Crystal, Symmetry, System, Theory, Remark, Result
beta-trisilicon tetranitride, #176, "(V_N + Hf_Si) complex, defect charge -1, at the N position coordinated by 3 silicon atoms at 1.73 Å", r2SCAN meta-GGA, the vacancy's electrons may be shared out unevenly, mean Bader charge on 2 N atoms at 3.3 Å from the defect centre -2.32 e; Bader charge of one N atom 3.4 Å from the defect center -2.31 e; Bader charge of one Si atom 3.6 Å from the defect center 3.08 e
bare Ir(111), -, "ordered monolayer of the phosphonic acid C11H25O3P (R-PO(OH)2 → RPO3H* + ½ H2, R = undecyl), 4.49 molecules per nm², 2 per cell", r2SCAN+rVV10 on rev-vdW-DF2 geometries, not checked against measurements; a thicker slab probably binds a little more strongly, "ΔE_rxn per molecule (vs uncoated surface + gas, negative if favourable) -2.36 eV"